First-principles data

Calculations on PdSe6Cl2 (P2_1/c, no. 14) with r2SCAN+rVV10 yield an average electron effective mass of 1.20 m0. With r²SCAN, we obtain for CaLaMgNbO6 (Cm, no. 8) an average electron effective mass of 2.10 m0. Calculations on NiCoP2O7 (C2, no. 5) with r2SCAN+U yield an average electron effective mass of 38.00 m0. With r2SCAN+rVV10, we obtain for Sr2In3PaSe6 (C2/m, no. 12) an average electron effective mass of 27.00 m0. With r2SCAN+rVV10, we obtain for Na3Ce2AcS6 (C2/m, no. 12) an average electron effective mass of 3.40 m0. With r²SCAN, we obtain for PtSi64 (R-3m, no. 166) an average electron effective mass of 0.39 m0. Calculations on KPt2S3 (R-3m) with r²SCAN yield an average electron effective mass of 0.53 m0. Calculations on Li2PuSn3Se6 (C2/m) with r2SCAN+rVV10 yield an average electron effective mass of 4.50 m0. Calculations on Rb3Au2TlSb2 (Pm) with r2SCAN+rVV10 yield an average electron effective mass of 0.61 m0. With r2SCAN+rVV10, we obtain for TaPNCl7 (P2_1/c, no. 14) an average electron effective mass of 25.00 m0. With r2SCAN+rVV10, we obtain for YCmSe3 (Cmcm, no. 63) an average electron effective mass of 0.61 m0. With r2SCAN+rVV10, we obtain for NaPb2LaCl8 (P2/m, no. 10) an average electron effective mass of 1.40 m0. With r2SCAN+U, we obtain for GdMnTeO6 (C2/c) an average electron effective mass of 3.30 m0. With r²SCAN, we obtain for Na5Dy4Si4O16F (I-4, no. 82) an average electron effective mass of 0.51 m0. Calculations on MgAl2O4 (R3m, no. 160) with r²SCAN yield an average electron effective mass of 0.50 m0. With r2SCAN+rVV10, we obtain for K3AgNp2S6 (C2/m) an average electron effective mass of 14.00 m0. Calculations on GeAsP (P2_1, no. 4) with r2SCAN+rVV10 yield an average electron effective mass of 0.28 m0. With r2SCAN+rVV10, we obtain for C7H6HgI2N2 (P21/c) an average electron effective mass of 0.95 m0. With r²SCAN, we obtain for LiErSeS (R3m, no. 160) an average electron effective mass of 0.46 m0. Calculations on C10H11BrO (P2_1, no. 4) with r2SCAN+rVV10 yield an average electron effective mass of 3.90 m0. Calculations on La2SiO4I2 (P-1, no. 2) with r2SCAN+rVV10 yield an average electron effective mass of 12.00 m0. Calculations on Cu7P12S9Br7 (P6_3mc, no. 186) with r²SCAN yield an average electron effective mass of 2.30 m0. With r²SCAN, we obtain for CaLaO2(O2) (Cm, no. 8) an average electron effective mass of 3.00 m0. Calculations on alpha-VO(TeO3) (P2_1/c, no. 14) with r2SCAN+U yield an average electron effective mass of 3.20 m0.